Computed values

Task: estimate the r2SCAN+rVV10 result for polar orthorhombic (Pca21) HfO2 with Gd on 6.25% of the cation sites and compensating vacancies on 1.56% of the O sites (clamped to the polar phase's (111) plane at -3% biaxial strain, in its own lowest orientation, one quasi-random Hf30Gd2O63 cell).
Answer: mean Bader charge on Gd atoms 2.20 e, mean Bader charge on Hf atoms 2.72 e and mean Bader charge on O atoms -1.36 e

Q: What does r2SCAN+rVV10 give for polar orthorhombic (Pca21) HfO2 with Gd on 12.5% of the cation sites and compensating vacancies on 3.12% of the O sites (in-plane lattice fixed to the polar phase's (001) plane at -2% biaxial strain, most stable orientation of this phase, one Hf28Gd4O62 special quasirandom structure)?
A: The mean Bader charge on Gd atoms is 2.20 e, the mean Bader charge on Hf atoms is 2.72 e and the mean Bader charge on O atoms is -1.37 e.